DFT results

gas-phase ion-pair formation e⁻ + BH(NEtMe) → BH⁻ + NEtMe⁺ (rearranged) + e⁻ / ωB97M-V//ωB97X-D3(BJ) (remark: not checked against measurements) / thermochemical threshold at 0 K: 9.59 eV